DFT results

amorphous Si₃N₄ with surface densities of 4.3 NH₂ and 4.3 NH per nm², bis(ethylcyclopentadienyl)ruthenium adsorbed on a full inhibitor layer of benzotriazole (bound by benzotriazole + NH2* → C6H4N3* + NH3; 3.4 per nm²), less one molecule per cell,, 1.16 nm² cell / transition-state theory on rev-vdW-DF2//r2SCAN+rVV10 (remark: not checked against measurements; one patch of a glass that a learned potential made; the slab has a lower form; with estimated vibrations) / activation energy of non-dissociative desorption at 250 °C (Arrhenius): 0.83 eV / lg(k_des/s⁻¹), molecular desorption, T = 150 °C: 8.3 / lg(k_des/s⁻¹), molecular desorption, T = 250 °C: 10.3 / lg(k_des/s⁻¹), molecular desorption, T = 350 °C: 11.5
methylated amorphous SiO2 (a model of SiOCH), with 2.8 Si-CH3 and 1.4 OH per nm², bis(ethylcyclopentadienyl)ruthenium adsorbed on a full inhibitor layer of bis(dimethylamino)dimethylsilane (bound by SiMe2(NMe2)2 + H* → SiC4H12N* + C2H7N; 0.7 per nm²), 1.45 nm² cell / transition-state theory on HSE06-D3(BJ)//r2SCAN+rVV10 (remark: not checked against measurements; one patch of a glass that a learned potential made; the slab may have a lower form; with estimated vibrations) / activation energy of non-dissociative desorption at 250 °C (Arrhenius): 0.75 eV / lg(k_des/s⁻¹), molecular desorption, T = 150 °C: 9.2 / lg(k_des/s⁻¹), molecular desorption, T = 250 °C: 11.0 / lg(k_des/s⁻¹), molecular desorption, T = 350 °C: 12.1
clean W(110), dimethylbis(methylcyclopentadienyl)hafnium adsorbed, 1.13 nm² cell / transition-state theory on rev-vdW-DF2//r2SCAN+rVV10 (remark: this method missed its lab check on desorption; crowded by its periodic images; the adsorbed molecule has a nearly broken bond) / activation energy of non-dissociative desorption at 250 °C (Arrhenius): 2.48 eV / lg(k_des/s⁻¹), molecular desorption, T = 150 °C: -9.1 / lg(k_des/s⁻¹), molecular desorption, T = 250 °C: -3.4 / lg(k_des/s⁻¹), molecular desorption, T = 350 °C: 0.4 / lg(k_des/s⁻¹), molecular desorption, T = 450 °C: 3.1